First-principles data

[r²SCAN+rVV10] Hf₂Si₂O₅N₂ in the amorphous state, reaction Hf-O + HBr → Hf-Br + H-O of one molecule with one Hf-O bond, at one 2.09 Å bond picked as typical, with the attacked Hf bonded to 5 O and 2 N, and the leaving O to 3 Hf at angles of 99° and 132° to the bond, before the molecule comes (remark: a learned potential made the glass): Bader charge of the attacked Hf = 2.56 e, Bader charge of the leaving O = -1.30 e
[r²SCAN with half a core hole] amorphous Ga-Zn oxide (Ga:Zn = 1:5), O atom (neighbours Zn at 1.94 Å (which has 4 O), Zn at 1.97 Å (4 O), Zn at 1.98 Å (4 O), Zn at 2.05 Å (3 O); 2.85 Å from the defect) at an O vacancy (charge 0; the missing O was bonded to 4 Zn; nearest metals Zn at 1.3 Å, Zn at 1.7 Å, Zn at 1.8 Å, Zn at 2.9 Å and Zn at 3.5 Å) (remark: such values missed their lab check; a learned potential made the glass): shift of the onset of the O K-edge absorption (relative to the same atom without the defect) = -0.49 eV, shift of the centroid of the O K-edge absorption (relative to the same atom without the defect) = -0.04 eV
[r2SCAN meta-GGA] aluminium nitride [P6₃mc], N-site Se at an a+c mixed threading dislocation (TMD), Burgers vector b = 1/3⟨11-23⟩, ξ ∥ [0001], glide plane (1-100), most stable core structure found, defect spacing of 10.0 Å along the dislocation line: distance from Se to its nearest atom (at the core, charge 0) = 2.38 Å, Löwdin charge of Se (at the core, charge 0) = -0.17 e, Hirshfeld moment of Se (at the core, charge 0) = 0.01 μB, distance of its best site from the core's centre (charge 0) = 3.7 Å, excess Voronoi volume of its best site in the clean core (charge 0) = 17.2 %
[r²SCAN+rVV10 on rescaled rev-vdW-DF2 geometries] Pt_Si defect 2.6 Å beneath the Si/Ti-terminated (0001) surface of Ti₅Si₃ (remark: the same calculation in rev-vdW-DF2 missed its lab check on pure metals; the slab may have a lower magnetic state): substitution energy (Pt taken from solid Pt, Si returned to solid Si) = 0.12 eV, segregation energy (from the like site 5.1 Å deep, negative if this site is favored) = -0.32 eV
[DD-PBE0 on HSE06 geometries] monoclinic zirconium oxide, complex formed by an aluminum dopant on a zirconium site and interstitial hydrogen, charge +1, spin 1/2, about C1 symmetry, nucleus: Al with 6 O at 1.88 to 2.17 Å, part of the defect, 2.95 Å from the atom with the most spin (remark: a lower, rearranged state exists): quadrupole coupling eQVzz/h of ²⁷Al = 6.90 MHz, net spin on the atom (in its Voronoi cell) = -0.003 electrons
[r²SCAN+rVV10] clean (111) surface of iridium, band of the C-H stretch of CH3 bonded to C (the lower in wavenumber of 2 such; one mode per cell) at the reacting site after the step Pt(MeCp)Me3 → Pt(MeCp)Me2* + Me*, 1.0 nm² per periodic cell (remark: other bonds also changed, which the equation doesn't show; the product may have lower forms): mean length of the stretching bonds = 1.109 Å, Cartesian force constant between the bond's two atoms (along the bond) = 25.2 eV/Å²
[r2SCAN meta-GGA] amorphous 3:1:1 indium-gallium-zinc oxide, O atom (of a hydroxyl; neighbours Zn at 1.97 Å (which has 4 O), In at 2.17 Å (6 O), In at 2.60 Å (6 O); H at 0.975 Å; 0.98 Å from the defect) at interstitial H (charge -1; as a hydroxyl; nearest metals Zn at 2.4 Å, In at 2.6 Å, Ga at 2.6 Å, In at 2.7 Å and In at 2.9 Å) (remark: such values missed their lab check; a learned potential made the glass; metals trap two of the electrons, and in HSE06 such forms are almost never as stable as charge +1; includes a lasting rearrangement of the glass): quadrupole coupling C_Q of ¹⁷O = -5.16 MHz, field-gradient asymmetry η = 0.24
[transition-state theory on r²SCAN+rVV10] amorphous InGaZnO4 with 6.9 OH per nm², reaction O-SnBr3* + H2O → O-SnBr2(OH)* + HBr (co-reactant's ligand exchange; following O-H* + SnBr4 → O-SnBr3* + HBr; the grafted Sn is bonded to three O of the surface), 1.16 nm² cell (remark: this method missed its lab check on barriers; a lower path may exist; one patch of a glass that a learned potential made; other bonds change too; the barrier may be largely the molecule's release from another site; the products lie above the transition state; the saddle may be that of another motion): log10 of the rate of crossing the barrier in s⁻¹ (from the gas at 1 Torr, per free site, 300 °C) = -0.7, log10 of the rate of crossing the barrier in s⁻¹ (from the gas at 1 Torr, per free site, 400 °C) = -0.2, log10 of the rate constant of crossing the barrier in s⁻¹ (from the adsorbed state, 100 °C) = -6.5, log10 of the rate constant of crossing the barrier in s⁻¹ (from the adsorbed state, 200 °C) = -2.3, log10 of the rate constant of crossing the barrier in s⁻¹ (from the adsorbed state, 300 °C) = 0.5, log10 of the rate constant of crossing the barrier in s⁻¹ (from the adsorbed state, 400 °C) = 2.5
[r²SCAN+rVV10] Sr/1T-PtSe₂ monolayer with one upper-face Se monovacancy (one Sr atom, no substrate), relaxed adsorption geometry, approach from above, periodic sheet of 47 atoms: highest filled level relative to the vacuum (on the atom's side) = -4.76 eV, lowest empty level relative to the vacuum (on the atom's side) = -4.20 eV
[r²SCAN ΔSCF on r²SCAN+rVV10 geometries] α-cristobalite SiO2(101) with 4.9 single silanols per nm², N atom (in C16H41N4Nb; bonded to H, 2 C and Nb; donating an H bond to O; N-C 1.48 to 1.50 Å, N-Nb 2.29 Å) of reacted Nb(NtBu)(NEt2)3 (turned into C16H41N4Nb (with H2 from the slab, on O)), coverage 0.61 per nm² (remark: not checked against measurements; other products may be lower): core-level N 1s binding-energy shift (relative to N bonded to 2 C and Nb in gaseous Nb(NtBu)(NEt2)3, a mean over 3 such atoms) = 2.09 eV, initial-state part of the N 1s shift (relative to N bonded to 2 C and Nb in gaseous Nb(NtBu)(NEt2)3, a mean over 3 such atoms) = 2.18 eV, final-state (screening) part of the N 1s shift (relative to N bonded to 2 C and Nb in gaseous Nb(NtBu)(NEt2)3, a mean over 3 such atoms) = -0.09 eV
[LAK] tantalum trisulphide [C2/m], r²SCAN geometry, b < c < a setting (remark: without dispersion, so weakly bound layers or chains may lie too far apart): product ρλ of resistivity and mean free path (constant mean free path, from the conductivity's mean over directions) = 69.3 ×10⁻¹⁶ Ω m²
[HSE06 on r²SCAN geometries] amorphous In-Ga-O with In:Ga = 1:2, O atom (bonded to 1 In and 2 Ga; 3.63 Å from the defect) at an O vacancy holding two H (charge +2; as one H on metal and a hydroxyl; the missing O was bonded to 1 In and 2 Ga; nearest metals Ga at 1.9 Å, In at 2.2 Å, Ga at 2.5 Å, Ga at 2.8 Å and Ga at 3.6 Å) (remark: such values missed their lab check; a learned potential made the glass): quadrupole coupling C_Q of ¹⁷O = 5.89 MHz
[transition-state theory on r²SCAN+rVV10] hydroxylated (0001) surface of wurtzite-type ZnO, bearing 5.6 bridging OH groups per square nanometre, reaction O-Sn(OMe)3* + H2O → O-Sn(OH)(OMe)2* + MeOH (co-reactant's ligand exchange; following O-H* + Sn(OMe)4 → O-Sn(OMe)3* + MeOH; the grafted Sn is bonded to one O and one OH of the surface), in-plane supercell area 1.08 nm² (remark: this method missed its lab check on barriers; a higher saddle may lie on the way; the barrier may be largely the molecule's release from another site; the polar slab has an unscreened field; the products lie above the transition state): log10 of the rate constant of crossing the barrier in s⁻¹ (from the adsorbed state, 100 °C) = 2.9, log10 of the rate constant of crossing the barrier in s⁻¹ (from the adsorbed state, 200 °C) = 5.2, log10 of the rate constant of crossing the barrier in s⁻¹ (from the adsorbed state, 300 °C) = 6.8, log10 of the rate constant of crossing the barrier in s⁻¹ (from the adsorbed state, 400 °C) = 7.9
[r2SCAN meta-GGA] 3C-SiC (F-43m) with V on 3.12% of the Si sites (1.5×10²¹ cm⁻³), periodic array of neutral dopants, at the undoped r2SCAN lattice, a competing form, site symmetry -43m (remark: not checked against measurements): energy relative to the preferred form with site symmetry -42m = 0.12 eV, mean nearest-neighbor distance of V = 1.963 Å, displacement of V from the lattice site = 0.00 Å, magnetic moment per dopant = 1 μB
[r2SCAN meta-GGA] monoclinic HfO2 [P21/c], Lu on Hf's site next to Sn on Hf's site, in its lowest form at each charge (remark: not checked against measurements): relaxation volume (charge 0) = 6.6 Å³
[ωB97M-V/SMD//B3LYP-D4 with no outer waters] [Cr(C₃H₃O₄)(H₂O)₄]²⁺(aq), octahedral, quartet, ligand bound by 2 carboxyl O, protonated at carboxyl O; ligand, in any protonation state: malonate: HOMO energy = -10.810 eV, LUMO energy (may be a diffuse state) = -0.222 eV, continuum solvation energy = -1004.2 kJ/mol, dipole moment (about the center of mass) = 20.83 D
[r²SCAN+rVV10] Ge(100)-(2×1), with one Br on each dimer atom, etch step (*Ge)2(*GeBr)GeBr + F(g) → (*Ge)2GeBrF + *GeBr• (F• breaking the Ge-Ge dimer bond), 1.28 nm² cell (remark: its electronic state is in doubt; the saddle covers only a later part of the step): zero-point correction to the activation barrier (from the start of the path) = -0.01 eV, zero-point correction to the transition-state energy (relative to the separated reactants) = 0.04 eV
[RPBE ΔSCF on r²SCAN+rVV10 geometries] bare W(110), surface W atom (bonded to 10 W, and to O of the adsorbate; 0.1 Å above the adsorbate-free surface's top heavy atom; one of 3 alike) beside intact adsorbed CF3COOH, coverage 0.88 per nm² (remark: its lab check passed, but had no case like this): core-level W 4f7/2 binding energy (from the Fermi level, calibrated to one measured line) = 31.40 eV, core-level W 4f7/2 binding-energy shift (relative to the substrate's own line) = 0.00 eV
[r²SCAN ΔSCF on r²SCAN+rVV10 geometries] buckled-dimer Si₀.₅Ge₀.₅(100)p(2×2) surface without adsorbates, W atom (in F5W; bonded to 5 F, and to 2 Ge of the surface) of reacted WF6 (split into F5W (on Ge and Si) and F (on Si)), at a coverage of 0.82/nm² (remark: not checked against measurements; one random arrangement of the alloy; other products may be lower; less sure, as electrons probably drifted into a level that the hole pulls down; less sure for a transition metal in a compound): core-level W 4f7/2 binding-energy shift (relative to W bonded to 6 F in gaseous WF6) = -6.24 eV, final-state (screening) part of the W 4f7/2 shift (relative to W bonded to 6 F in gaseous WF6) = -4.22 eV
[rev-vdW-DF2] bare rutile GeO₂(110), ordered monolayer of the thiol C6H6S (R-SH → RS* + H*, R = phenyl, H* on a surface anion) (remark: this kind of calculation missed its lab check; sensitive to the slab's thickness; at one density or more, not every molecule is bonded to the surface; at one density or more, protons moved, so the layer isn't quite the equation's product): packing density with the lowest energy per molecule (out of 2.8, 3.74 and 4.2) = 2.80 molecules/nm²
[harmonic transition-state theory on RPBE//rev-vdW-DF2] the reaction Zr(CH3CH(CH2)CH3)Cp2Cl* → ZrCp2Cl* + CH3CH(CH2)CH3* on Al-terminated D023-ZrAl3(110) (remark: the saddle is mainly another motion than the bond's breaking): log10 of the forward rate constant in s⁻¹ (200 °C) = 3.5, log10 of the forward rate constant in s⁻¹ (300 °C) = 5.0, log10 of the forward rate constant in s⁻¹ (400 °C) = 6.0, log10 of the backward rate constant in s⁻¹ (300 °C, per site at unit coverages) = -1.2
[ωB97M-V/SMD//B3LYP-D4] intermediate in the aqueous cleavage of the Si-Si bond of Si(SiH3)2F-SiH3 (a cluster model of silicon) by acid hydrolysis with H3O⁺, 3 further explicit waters, etchant at 1 mol/L, associative path; at this point: adduct (remark: a structure keeps a stray imaginary mode): Si-Si Wiberg bond order (bond to the leaving group) = 0.97, intrinsic atomic orbital charge on the central Si = 0.46 e, intrinsic atomic orbital charge on the leaving Si = 0.42 e, Si-O Wiberg bond order (new bond) = 0.34
[PBEsol + Landauer transport] Mg-doped Σ3 (112)[1-10] symmetric tilt grain boundary of fcc Rh, replacing Rh, 5.65 solute atoms per nm² (remark: the same calculation in r2SCAN missed its lab check on pure metals' clean boundaries; the solute changed the boundary's structure; may not be converged): specific resistance added to the clean boundary's = 0.231 fΩ m², specific resistance = 0.617 fΩ m², mean electron reflection probability = 58.6 %, Landauer conductance per area = 0.9506 ×10¹⁵ S/m²
[ωB97M-V/C-PCM//B3LYP-D4] Si–N bond scission by aqueous HF/H₃PO₄ in the SiN_x model cluster Si(NH₂)₂(OH)-NH₂, 3 extra explicit H2O, [preassociated etchant] = 1 M, associative mechanism (remark: this method missed its lab check; in ωB97M-V/SMD it lies below a neighboring minimum, so is no barrier from that side): Gibbs energy of the second transition state relative to the separated reactants (2 H transfers, 25 °C) = -26.5 kJ/mol, Gibbs energy of the third transition state relative to the separated reactants (H transfer, 25 °C) = -57.7 kJ/mol, Gibbs energy of the fifth transition state relative to the separated reactants (2 H transfers, 25 °C) = -77.8 kJ/mol
[PBEsol at r²SCAN's lattice] 4H-carborundum [P6₃mc], complex formed by a magnesium dopant on a silicon site and a missing carbon atom, 4H polytype, charge -1, Cs symmetry, local vibrational mode: the 3rd highest of 3, mostly of atoms other than the defect's Mg, in a phonon gap (remark: its lab check passed, but had no case like this): harmonic wavenumber = 671 cm-1
[PBE0-D3(BJ)//ωB97X-D3(BJ)] gas-phase dissociative ionization e⁻ + Ti(MeCp)H3 → TiH3 + MeCp⁺ + 2 e⁻ (remark: not checked against measurements; a ground state's spin is unsure): thermochemical threshold energy at 0 K = 11.76 eV
[HSE06 hybrid DFT] diamond cubic Si [Fd-3m], Zn on Si's site next to interstitial Li, charge 0, spin 1/2, about C1 symmetry, nucleus: Zn with 4 Si at 2.31 to 2.50 Å and 1 Li at 2.38 Å, part of the defect, 2.5 Å from the atom with the most spin (remark: probably depends on the cell's size): quadrupole coupling eQVzz/h of ⁶⁷Zn = 29.8 MHz, field-gradient asymmetry η = 0.85, net spin on the atom (in its Voronoi cell) = 0.091 electrons, net s spin on the atom (in its PAW sphere) = -0.002 electrons, net p spin on the atom (in its PAW sphere) = 0.041 electrons, net d spin on the atom (in its PAW sphere) = 0.009 electrons
[ωB97X-D3(BJ)] product complex of the gas-phase protolysis Ir(hfac)(CO)2 + CH3OH → Ir(CH3O)(CO)2 + Hhfac, singlet; Hhfac: hexafluoroacetylacetone (enol), hfac: hexafluoroacetylacetonate: H-O distance (bond that the reaction forms) = 0.98 Å, H-O Mayer bond order (bond that the reaction forms) = 0.88
[r²SCAN+rVV10] clean (110) surface of molybdenum, band of the symmetric stretch of H bonded to Mo and Si (mixed with the antisymmetric stretch of H bonded to Mo and Si; one mode per cell) at the reacting site before the step SiH2* → SiH* + H* (earlier: SiH4 dissociates at its bond to H, then the fragment gives H to the face), 1.1 nm² per periodic cell (remark: such values missed their lab check in r2SCAN+rVV10): harmonic wavenumber = 1568 cm-1, harmonic wavenumber with D in place of H = 1114 cm-1
[HSE06-D3(BJ)//r²SCAN+rVV10] a-Si₃N₄ with 4.3 NH₂/nm² and 4.3 NH/nm², etch step (*N)3Si(NH2) + HF(g) + HF(g) → (*N)3SiF + HF(g) + NH3(g) (HF replacing NH2, with a second HF as the proton's relay), at the silicon atom originally bound to nitrogen at 1.72, 1.75, 1.77 and 1.77 Å, with the 1.72 Å bond being cleaved, 1.16 nm² slab model (remark: r2SCAN+rVV10 missed its lab check on barriers; a higher saddle may lie on the way; its edge-sharing tetrahedra may be unusually reactive; one patch of a glass that a learned potential made; one site of one small amorphous model; the saddle covers only a later part of the step; the surface is metastable, as it has a lower form): transition-state energy (relative to the separated reactants) = -0.56 eV
[r2SCAN meta-GGA] RhAl [Pm-3m], dissolved Sc, rich limits set by the pure elements or spontaneous vacancies, ignoring other compounds (remark: this method missed its lab check): equilibrium activation energy of diffusion by Al vacancies, from its most stable site (Rh-rich) = 2.23 eV, equilibrium activation energy of diffusion by Al vacancies, from its most stable site (Al-rich) = 4.01 eV
[ωB97M-V//r²SCAN+rVV10] GaN(0001), with NH2 on three in four of the top Ga atoms and NH3 on the rest, etch step *Ga + *NH2 + HCl(g) → *Ga-Cl + NH3(g) (HCl turning NH2 into NH3), 1.05 nm² cell (remark: not checked against measurements; the polar slab has an unscreened field): reaction energy (from the separated reactants to the separated products, at the best site found) = -1.34 eV, reaction energy (from the separated reactants to the adsorbed products, before desorption) = -0.77 eV